We ran SOGGA on a neutral Ge vacancy (V_Ge) in Al2 Ge1 O4 (space group Ama2) (periodic cell with 42 atoms) (remark: doubtful: the run may have ended in a false, metastable or unconverged electronic or spin state) and found that its largest on-site spin moment is 0.000 μ_B.
We ran r2SCAN+rVV10 on Ca1 Cl1 Fe1 O2 (space group C2/m) (remark: not the ground state) and found that its largest on-site spin moment is 3.925 μ_B.
We ran r2SCAN+rVV10 on Cr1 F6 Ge2 (space group P-1) and found that its largest on-site spin moment is 3.326 μ_B.
When RhSeSO8 (space group Cm) is calculated with rev-vdW-DF2, the largest on-site spin moment is 0.515 μ_B and the E_mix (ref. RhS2O8 and RhSe2O8, both C2/m) is 1.985 meV per atom.